PBE predicts that MgZnCd4O6 in Cm has an energy relative to the composition-weighted average of MgZn₅O₆ and MgCd₅O₆ in their Cm forms of 4.096 meV atom⁻¹.